Formula  Symmetry  Case  Method  Remark  ¹⁴N HFC principal value A$_{ii}$ (lowest in magnitude) [MHz]  ¹⁴N principal hyperfine coupling constant (middle by magnitude) [MHz]  Largest-magnitude principal component of the nitrogen-14 hyperfine interaction [MHz]  Part of the ¹⁴N hyperfine constant a$_{iso}$ due to core-electron spin polarization [MHz]
β-trisilicon tetranitride  No. 176  defect pair of carbon substituting for nitrogen and a hydrogen interstitial, charge -1, spin 1/2, on the N site with 3 Si at a mean 1.74 Å, about Cs symmetry, nucleus: N with 3 Si at 1.70 to 1.73 Å, 1.73 Å from the atom with the most spin  HSE06  this charge is never the stable one  54.7  55.1  61.6  -0.88